Task: estimate the r2SCAN result for cubic Ba2TaMoO6 (No. 225).
Answer: energy of the cheapest swap of two unlike atoms 0.58 eV